Computed values

According to optB88-vdW, a cadmium dopant on an indium site in RhPdIn2 (No. 123) (1 in every 16 substituted) (remark: doubtful: it includes the strain energy of another functional's geometry) has a substitution energy E_sub of -0.29 eV.
At the r2SCAN+rVV10 level, a gold dopant on a copper site in Nb2Ni9Cu (No. 123) (1 in every 4 substituted) shows a substitution energy E_sub of 0.28 eV.
According to SG4, a magnesium dopant on a gallium site (site 3 of 7) in Ga7P4As2Sb (No. 160) (1 in every 21 substituted) (remark: doubtful: it includes the strain energy of another functional's geometry) has a substitution energy E_sub of 0.06 eV.
At the DFT-r2SCAN level, a bismuth dopant on a calcium site in CaLaCuSSe2 (No. 63) (1 in every 6 substituted) shows a substitution energy E_sub of 5.02 eV.
At the DFT-HSE06 level, a zirconium dopant on a titanium site (site 3 of 4) in WTi2C2Si (No. 156) (1 in every 16 substituted) (remark: doubtful: the cells may differ in a second way, such as a distortion that only some of them made, so their differences needn't come from the stated change) shows a substitution energy E_sub of 0.29 eV.
At the DFT-HSE06 level, a zinc dopant on an aluminum site in CrCuAl (No. 129) (1 in every 8 substituted) shows a substitution energy E_sub of 0.67 eV.
At the DFT-r2SCAN level, a tin dopant on a gallium site in LaIr2Ga2 (No. 139) (1 in every 10 substituted) shows a substitution energy E_sub of 0.65 eV.
According to DFT-PBEsol, an antimony dopant on a tin site in HgSnAs2 (No. 122) (1 in every 8 substituted) has a substitution energy E_sub of 0.84 eV.
According to DFT-HSE06, a gold dopant on an aluminum site in MgAl2O4 (No. 141) (1 in every 8 substituted) has a substitution energy E_sub of 10.08 eV.
According to DFT (LDA), a barium dopant on a potassium site in CsKMgPb (No. 40) (1 in every 8 substituted) (remark: doubtful: it includes the strain energy of another functional's geometry) has a substitution energy E_sub of -0.34 eV.
At the DFT-HSE06 level, a hafnium dopant on a zirconium site (13-fold site) in Co2Zr3Si4 (No. 12) (1 in every 9 substituted) shows a substitution energy E_sub of 0.16 eV.
According to MS-PBEl, a gold dopant on a rhodium site in Mg4RhCu3 (No. 123) (1 in every 4 substituted) (remark: doubtful: it includes the strain energy of another functional's geometry) has a substitution energy E_sub of -0.45 eV.
According to TM, a tellurium dopant on a sulfur site (site 2 of 3) in a sheet of HfPt2S3Se3 (1 in every 9 substituted) (remark: doubtful: it includes the strain energy of another functional's geometry) has a substitution energy E_sub of -0.08 eV.
According to DFT-r2SCAN, a calcium dopant on a magnesium site in MgY3O (No. 166) (1 in every 7 substituted) has a substitution energy E_sub of 1.89 eV.
At the DFT-HSE06 level, a zinc dopant on a ruthenium site (site 2 of 2) in nine-layer rhombohedral BaRuO3 (1 in every 6 substituted) shows a substitution energy E_sub of 0.47 eV.
According to DFT-PBEsol, a nitrogen dopant on an oxygen site (site 1 of 9) in La4LuScO9 (No. 8) (1 in every 18 substituted) has a substitution energy E_sub of 5.27 eV.
At the DFT-r2SCAN level, Li substituting for Al in Ti2AlN (P63/mmc) (1 in 8) shows a substitution energy E_sub of 1.72 eV.
At the PET-OMat-S+D3(BJ) (machine-learned potential) level, an antimony dopant on a silicon site in Gd2Si2O7 (No. 12) (1 in every 6 substituted) shows a substitution energy E_sub of 6.39 eV.
At the DFT-r2SCAN level, a zinc dopant on an aluminum site in TaRuCoAl (No. 216) (1 in every 8 substituted) shows a substitution energy E_sub of 1.13 eV.
According to DFT (LDA), a germanium dopant on an aluminum site (next to 1 As and 3 P) in Al3B2P4As (No. 8) (1 in every 21 substituted) (remark: doubtful: it includes the strain energy of another functional's geometry) has a substitution energy E_sub of 1.45 eV.
According to DFT (LDA), a zinc dopant on a gallium site in KGaSb4 (No. 62) (1 in every 8 substituted) (remark: doubtful: it includes the strain energy of another functional's geometry) has a substitution energy E_sub of 0.68 eV.
According to DFT-HSE06, a germanium dopant on an indium site in Mg2Ni3In3 (No. 193) (1 in every 12 substituted) (remark: doubtful: it includes the strain energy of another functional's geometry) has a substitution energy E_sub of 0.00 eV.
According to DFT-PBEsol, an aluminum dopant on a zinc site (site 3 of 3) in CdZn6O7 (No. 44) (1 in every 12 substituted) has a substitution energy E_sub of -3.28 eV.
According to DFT-PBEsol, a platinum dopant on a titanium site (site 1 of 2) in Ni3Ti-type TiPd3 (1 in every 12 substituted) (remark: doubtful) has a substitution energy E_sub of 2.66 eV.